Calculated properties

According to PBEsol, the (100) surface plane of Ni2 S2 Tl1 [I4/mmm, no. 139] (7.4 Å thick film) has an electronic DOS in a window of about ±0.2 eV centered on the Fermi energy of 0.975 states/eV per atom. At the WC level, the (10-10) surface of Ti [P6/mmm] (18.5 Å film) shows an electronic DOS in a window of about ±0.2 eV centered on the Fermi energy of 1.149 states/eV per atom.